formula  system  method  remark  isotropic ⁶⁹Ga hyperfine coupling a [MHz]  axial ⁶⁹Ga hyperfine coupling b (A∥ = a + 2b) [MHz]
alpha-gallium nitride  Cd–Zn defect pair (Cd_Ga–Zn_Ga), charge 0, spin 1, about C1 symmetry, nucleus: Ga with 4 N at 1.90 to 1.95 Å, 3.36 Å from the atom with the most spin  hybrid DFT (HSE06)  the isotropic part lacks core polarization  -45.9  0.86